formula, system, method, remark, result
isolated GeO2(100) slab of 2 cation planes built from the α-PbO2-like Pbcn phase, "pristine surface, indexed using lattice parameters 4.3, 5.3 and 4.8 Å", r2SCAN+rVV10, "not checked against measurements; the film left that phase as it relaxed, and what it became depends on the search", "spacing between cation layers 1 and 2 (counted from the surface, mean of both faces) 1.983 Å"
T-phase (P42/nmc) Hf0.5Zr0.5O2 (001) film with 2 layers of metal ions and vacuum on both sides, "3.6 x 3.6 x 5.2 Å reference cell for hkl, interleaved Hf and Zr planes, top and bottom surfaces each with 2 H2O adsorbed per 26 Å² cell", r2SCAN+rVV10, not checked against measurements; it may have no barrier to the lower form; sensitive to the arrangement of H; only metastable, spacing between cation layers 1 and 2 (counted from the face with the higher vacuum level) 2.546 Å
"free-standing SnO2 in the rutile structure (P42/mnm, (110) slab, thickness = 4 cation layers)", "2 by 1 cell, each surface having taken up 2 HF for every 43 Å²", r2SCAN+rVV10, not checked against measurements, "spacing between cation layers 1 and 2 (counted from the surface, mean of both faces) 3.349 Å; spacing between cation layers 2 and 3 (counted from the surface, mean of both faces) 3.357 Å"
"free-standing α-Ga2O3 in the corundum structure (R-3c, (10-10) slab, thickness = 10 cation layers)", "pristine surface, indexed using lattice parameters 5.0, 5.0 and 13.4 Å", r2SCAN+rVV10, not checked against measurements, "spacing between cation layers 1 and 2 (counted from the surface, mean of both faces) 1.032 Å; spacing between cation layers 2 and 3 (counted from the surface, mean of both faces) 1.669 Å; spacing between cation layers 3 and 4 (counted from the surface, mean of both faces) 1.348 Å; spacing between cation layers 4 and 5 (counted from the surface, mean of both faces) 1.492 Å; spacing between cation layers 5 and 6 (counted from the surface, mean of both faces) 1.394 Å"
unsupported (011) thin film of polar orthorhombic HfO2 (space group Pmn21) with a thickness of 5 metal-atom layers, "planes indexed using lattice constants 3.4, 5.1, 3.8 Å, surface oxygen replaced by NH, 2 on each face of the 43 Å² cell", r2SCAN+rVV10, not checked against measurements; it may have no barrier to the lower form; only metastable, spacing between cation layers 1 and 2 (counted from the polarization's positive face) 3.000 Å; spacing between cation layers 2 and 3 (counted from the polarization's positive face) 3.046 Å; spacing between cation layers 3 and 4 (counted from the polarization's positive face) 3.034 Å; spacing between cation layers 4 and 5 (counted from the polarization's positive face) 2.991 Å
a free-standing (0001) film of 6 cation layers cut from wurtzite (P63mc) ZnO, "2×2 cell, with 4 × (F⁻ added on the positive face and H⁺ added on the negative face) per 36 Å² cell", r2SCAN+rVV10, "not checked against measurements; the relaxation didn't fully converge; without spin, though a triplet is lower in r2SCAN+rVV10", spacing between cation layers 1 and 2 (counted from the polarization's positive face) 2.846 Å; spacing between cation layers 2 and 3 (counted from the polarization's positive face) 2.656 Å; spacing between cation layers 3 and 4 (counted from the polarization's positive face) 2.614 Å; spacing between cation layers 4 and 5 (counted from the polarization's positive face) 2.611 Å; spacing between cation layers 5 and 6 (counted from the polarization's positive face) 2.605 Å